| Formula | System | Theory | Remark | Result |
|---|---|---|---|---|
| unsupported 4-cation-layer (111) slab cleaved from ferroelectric o-Hf$_{0.5}$Zr$_{0.5}$O$_{2}$ (Pca21) | polar axis c, Hf and Zr in alternate planes, 1×2 cell, with 1 × (O²⁻ added on the positive face and O²⁻ taken off on the negative face) per 91 Å² cell | one-shot HSE06 on r2SCAN+rVV10 orbitals and geometries | not checked against measurements | surface energy (mean of both faces) 1.25 J/m²; energy measured from that of the bulk P21/c monoclinic structure 507.7 meV per cation; relative energy of the parent bulk polymorph, referenced to bulk monoclinic P21/c 66.1 meV per cation; reaction energy per pair of charges placed on the surfaces, relative to the clean slab (negative if favourable) -0.248 eV; shift in bulk-based ionization potential from the bare-slab value (averaged over both surfaces) -0.07 eV |
| isolated AlN(11$\bar{2}$0) slab of 8 cation planes built from the P6_3mc wurtzite phase | bare | one-shot HSE06 on r2SCAN+rVV10 orbitals and geometries | not checked against measurements | surface energy (mean of both faces) 2.45 J/m²; energy relative to bulk wurtzite (P63mc) 510.9 meV per cation |